Hg substituting for Au (site 3 of 4) in Au9CuIn2 in P4/mmm (1 in 18) was studied in HSE06, where its substitution energy equals 0.49 eV.

A Nb-on-Ti substitution (next to 1 Pd and 13 Ti) in Ti₄Pd in I4/mmm, no. 139 (site fraction 1/20) was studied in HSE03, where its density of states within about 0.4 eV of the Fermi level equals 0.880 states/eV per atom.